Calculated properties

* cubic gallium phosphide, (Mg_Ga–Zn_Ga) defect complex, charge -1, spin 1/2, about Cs symmetry, nucleus: P with 4 Ga at 2.36 to 2.37 Å, 7.54 Å from the atom with the most spin: PBEsol on HSE06 geometries (remark: probably depends on the cell's size; the isotropic part lacks core polarization; in a test radical the isotropic part was over 25% off the all-electron value) isotropic component of the phosphorus-31 hyperfine tensor 12.3 MHz, dipolar ³¹P hyperfine coupling T (A∥ = A_iso + 2T) 11.5 MHz